{"compound": "Be4CdTe5", "space_group": "I-4m2", "system": "+1.6% uniaxial strain along [001], other dimensions held", "method": "r2SCAN meta-GGA", "computed smallest direct gap [eV]": 2.255}
{"compound": "tetragonal MgLi2SnTe4", "space_group": "I-4, no. 82", "system": "at p = 1 GPa", "method": "r2SCAN meta-GGA", "remark": "without LO-TO splitting", "highest zone-center phonon frequency [cm⁻¹]": 341}
{"compound": "trigonal Fe2CoIr6", "space_group": "P-31m, no. 162", "system": "(0001)-plane biaxial strain: +1.5%", "method": "r2SCAN meta-GGA", "remark": "without LO-TO splitting", "highest zone-center phonon frequency [cm⁻¹]": 288}
{"compound": "monoclinic AlBN2", "space_group": "Pm, no. 6", "system": "+1% uniaxial deformation along [100]", "method": "DFT-LDA", "remark": "without LO-TO splitting", "highest zone-center phonon frequency [cm⁻¹]": 1395}
{"compound": "tetragonal BaSr2Mg", "space_group": "P4/mmm, no. 123", "method": "HSE06 hybrid DFT", "bulk modulus [GPa]": 13}
{"compound": "trigonal Al3NP2", "space_group": "P3m1, no. 156", "system": "(0001)-plane biaxial strain: -3%", "method": "DFT (PBEsol)", "remark": "without LO-TO splitting", "highest zone-center phonon frequency [cm⁻¹]": 665}
{"compound": "trigonal SrHfP2O8", "space_group": "P-3m1, no. 164", "method": "TM", "formation energy [eV per atom]": -2.90}
{"compound": "monoclinic ordered Ga1.5Al0.5NSb", "space_group": "Cm, no. 8", "method": "r2SCAN meta-GGA", "volume [Å³ per atom]": 20.1}
{"compound": "orthorhombic LaPd2Au2Ag", "space_group": "Imm2, no. 44", "method": "PET-MAD-S 1.6 (machine-learned potential)", "highest zone-centre vibration of the computed cell [cm⁻¹]": 223.8}
{"compound": "rhombohedral CsSbCl6", "space_group": "R-3, no. 148", "method": "r2SCAN+D3(BJ)-ATM", "static dielectric constant": 5.4}
{"compound": "Hg3PbS4", "space_group": "P-43m", "method": "DFT (PBEsol)", "hole mass (harmonic mean over directions) [m_e]": 1.384, "shear modulus (Hill average) [GPa]": 7.08, "Young's modulus (Hill average) [GPa]": 20.32, "highest zone-centre vibration of the computed cell [cm⁻¹]": 263.8, "Poisson's ratio (Hill average)": 0.436, "longitudinal speed of sound in a polycrystal [km/s]": 2.974}
{"compound": "rhombohedral In6WO12", "space_group": "R-3, no. 148", "system": "under uniaxial strain of -3.6% in the [0001] direction, other dimensions fixed", "method": "HSE06 hybrid DFT", "computed band gap [eV]": 3.98}
{"compound": "monoclinic CaAlSiN3", "space_group": "P21, no. 4", "method": "r2SCAN meta-GGA", "remark": "without LO-TO splitting", "highest zone-center phonon frequency [cm⁻¹]": 914}
{"compound": "tetragonal ScTiAg", "space_group": "P4/nmm, no. 129", "method": "HISS", "volume [Å³ per atom]": 19.3}
{"compound": "monoclinic ordered TiS0.5Se1.5", "space_group": "Pm, no. 6", "system": "+3% uniaxial deformation along [100]", "method": "rVV10", "lattice constant a [Å]": 6.201, "lattice constant b [Å]": 3.531, "lattice constant c [Å]": 6.122, "density [g/cm³]": 4.519, "mean distance to the nearest neighbour [Å]": 2.508, "shortest distance from Se to its first shell of neighbours [Å]": 2.570}
{"compound": "α′-Ag3In", "method": "HSE12", "remark": "doubtful: the k-mesh, or the interpolation on it, may be too coarse", "density of states within about 0.2 eV of the Fermi level [states/eV per atom]": 0.232, "mean Fermi velocity [10⁵ m/s]": 15.01}